Calculated properties

r²SCAN predicts that ordered Sr₀.₃₇₅Ca₀.₆₂₅ (R3̄m, No. 166) has a cell length a of 4.073 Å, a unit cell dimension c of 79.92 Å, a ρ of 2.010 g/cm3, an average nearest-neighbor distance of 3.998 Å and a shortest interatomic distance d_min of 3.952 Å.
HSE predicts that O at the N position (site 2 of 3) in GaAl₅N₅P (R3, No. 146) (substituted fraction x = 1/10) has a calculated width of the largest electronic gap close to EF of 1.323 eV, a calculated HOMO-LUMO energy gap ΔEHL of 1.227 eV, a total spin magnetic moment of the cell of 1 μ_B and a largest atomic spin magnetic moment of 0.283 μ_B.
GAM gives Mg at the Al position in tetragonal Pt₃Al (P4/mbm, No. 127) (substituted fraction x = 1/8) a near-Fermi-level density of states (DOS, window half-width ≈ 0.4 eV) of 0.615 states/eV per atom.
TASK predicts that neutral C at an interstitial site in TaIrSi (Pnma, No. 62) (supercell size: 24 atoms) has a near-Fermi-level density of states (DOS, window half-width ≈ 0.4 eV) of 0.273 states/eV per atom.